Calculated properties

formula & system & theory & remark & smallest As-Mo spacing around the As solute [angstrom] & smallest As-Si spacing around the As solute [angstrom] & smallest As-O spacing around the As solute [angstrom] & net Bader charge of the As solute [e] & Voronoi volume V$_V$ of solute As [Å3] \\
\hline
As substituting for Si at the metastable form of the coincidence interface of tetragonal MoSi2(110) with O-terminated α-quartz SiO2(0001) & most stable site, one solute atom per 1.59 nm², matched at 9:7 surface cells, rotated by 19°, SiO2 strained by 4.4% and 4% & DFT (r2SCAN) & an idealized interface, with no sites tried inside the SiO2; the partner has distorted; the clean interface may be only metastable; may not be fully relaxed; the host has moments that may be an artifact & 2.52 & 2.68 & 3.18 & -0.61 & 20.1 \\